Simulation summary

| compound | symmetry | system | method | remark | result | experiment |
|---|---|---|---|---|---|---|
| monoclinic MgZnSiGeO<sub>6</sub> | #8 | - | DFT (r2SCAN) | - | atomic volume 8.7 Å3/atom | - |
| Mg2Zn3S4Se | I-4m2 | - | DFT-PBEsol | - | atomic volume 21.1 Å3/atom | - |
| RbGeF2Cl | P21/m | (010) surface, 18.0 Å film | hybrid DFT (HSE06) | - | calculated minimum vertical band gap 4.660 eV | - |
| Cs2CdGeTe4 | I-42m | (100) surface, 13.5 Å film | DFT-PBEsol | - | electron affinity (EA) 4.12 eV | - |
| trigonal HgZn<sub>3</sub>Se<sub>2</sub>Te<sub>2</sub> | #156 | bismuth on the selenium site (next to 4 Zn), 1/8 substitution | DFT-PBEsol | - | substitution energy E<sub>sub</sub> 2.19 eV | - |
| tetragonal TiW<sub>2</sub>CrN<sub>2</sub>(110) surface | #99 | 8.4 Å slab | DFT-PBEsol | - | average DOS within approximately ±0.2 eV of the Fermi level 0.453 states/eV per atom | - |
| CoRh2Se2S2 | Imma | - | hybrid DFT (HSE06) | - | average DOS within approximately ±0.4 eV of the Fermi level 0.472 states/eV per atom | - |
| orthorhombic molybdenum disilicide(001) surface | #62 | 4.2 Å slab | DFT (r2SCAN) | - | electron work function 3.80 eV | MoSi2 (I4/mmm): work function 4.73 eV |
| trigonal GaAlTeSe | #156 | neutral selenium on the gallium site (next to 1 Al and 3 Te), 48-site supercell | DFT (LDA) | doubtful: the moment doesn't fit the electron count, so bands are partly filled on this k-mesh | calculated energy gap between occupied and unoccupied states 0.000 eV | - |
| monoclinic WMo<sub>4</sub>Se<sub>10</sub> | #8 | - | PET-OMat-S+D3(BJ) (machine-learned potential) | without LO-TO splitting | maximum zone-center phonon frequency (no LO-TO splitting) 341 cm⁻¹ | - |
| A15 Mo3Al | Pm-3n | Sc substituting for Al, 1 in 8 | PET-OMAD-S (machine-learned potential) | - | substitution energy E<sub>sub</sub> 1.76 eV | - |
| Hg5SeTe4 | Cm | (010) surface, 4.6 Å film | SevenNet-0+D3(BJ) (machine-learned potential) | - | E<sub>surf</sub> 0.20 J m-2 | - |
| tetragonal RhNiCu<sub>4</sub>(110) surface | #123 | 5.4 Å slab | DFT (r2SCAN) | doubtful | electron work function 4.80 eV | - |
| W2S3Te | C2/m | - | HSE06+D3(BJ) | - | calculated minimum vertical band gap 1.826 eV; hole effective mass m<sub>h</sub>* harmonically averaged over directions 0.732 mₑ | - |
| tetragonal Sr<sub>5</sub>Mg<sub>4</sub>Zn | #123 | - | DFT-PBEsol | - | elastic constant C<sub>33</sub> 30.61 GPa; elastic constant C<sub>44</sub> 20.00 GPa; Poisson's ratio (Voigt–Reuss–Hill average) 0.235; v<sub>L</sub> (polycrystal) 3.689 km/s; aggregate shear-wave velocity V<sub>S</sub> 2.172 km/s; Θ<sub>D</sub> (elastic) 221.7 K | - |
| cubic Cs<sub>2</sub>LiTlCl<sub>6</sub> | #225 | lead on the lithium site, 1/4 substitution | DFT (r2SCAN) | doubtful | substitution energy E<sub>sub</sub> 1.95 eV | - |